Computed values

monoclinic CuRu<sub>2</sub>I<sub>6</sub> in Cm, #8; DFT (r2SCAN); density ρ: 6.35 g/cm3; atomization energy per atom: 2.80 eV per atom; DOS(E<sub>F</sub>): 0.64 per eV per atom
monoclinic Li<sub>5</sub>CoN<sub>3</sub> in C2/m, #12; DFT (r2SCAN); density ρ: 2.78 g/cm3; E<sub>compound</sub> − E<sub>competing</sub> phases: -4 meV per atom; atomization energy per atom: 3.41 eV per atom